First-principles data

When Ce2NiS4 (P21/m) is calculated with r²SCAN, the density of states at the Fermi level is 0.71 per eV per atom.